First-principles data

a-HfO$_{2}$ with an OH site density of 6.7 sites/nm², reaction O-H* + Hf(NMe2)4 → O-Hf(NMe2)3* + HNMe2 (Hf(NMe2)4 = tetrakis(dimethylamido)hafnium) at a full inhibitor layer of dichlorodimethylsilane (bound by SiMe2Cl2 + H* → SiC2H6Cl* + HCl; 3.3 per nm²), slab cell with a surface area of 1.19 nm² by rev-vdW-DF2//r²SCAN+rVV10 (remark: not checked against measurements; one patch of a glass that a learned potential made) => transition-state energy (relative to the separated reactants) 1.66 eV, activation barrier (from the adsorbed state) 2.23 eV, shift of the transition-state energy by the inhibitor (inhibited less uninhibited surface, each at its best site) 3.33 eV
pristine W(110), reaction [C4H11O3Si]H* + HfCp(NMe2)3 → [C4H11O3Si]Hf(C5H5)(NMe2)2* + HNMe2 (HfCp(NMe2)3 = (cyclopentadienyl)tris(dimethylamido)hafnium) at a full inhibitor layer of butyltrihydroxysilane (bound by Si(nBu)(OH)3 → SiC4H11O3* + ½ H2; 5.4 per nm²), slab cell with a surface area of 1.48 nm² by optB88-vdW//r²SCAN+rVV10 (remark: not checked against measurements; from a constrained structure, not a true saddle) => transition-state energy (relative to the separated reactants) 4.63 eV, activation barrier (from the adsorbed state) 5.39 eV
TiN (100), bare, reaction Co(CO)3(NO) → O* + C3CoNO3*, slab cell with a surface area of 1.16 nm² by RPBE//r²SCAN+rVV10 (remark: r2SCAN+rVV10 missed its lab check on barriers; its electronic state is in doubt; other bonds change too) => transition-state energy (relative to the separated reactants) 0.33 eV
Ru(0001) with a (2×2) overlayer of 0.25 ML O in hcp hollow sites, reaction [C4H9S]* + MoO2Cl2 → Cl* + [C4H9S]MoO2Cl at a full inhibitor layer of butanethiol (bound by BuSH → C4H9S* + ½ H2; 5.7 per nm²), less one molecule per cell,, slab cell with a surface area of 1.76 nm² by rev-vdW-DF2//r²SCAN+rVV10 (remark: not checked against measurements; the reference layer relaxed to a lower form; the top may be a constrained point on the way into the layer) => transition-state energy (relative to the separated reactants) 0.21 eV